DFT results

NiAs-type ScTe | r²SCAN+rVV10 | formation energy: -1.35 eV atom⁻¹
GeSe (Cmcm) | optB86b-vdW | formation energy: -0.22 eV atom⁻¹; vs measured: GeSe (Pnma): formation enthalpy -50.3 kJ/mol (298.15 K)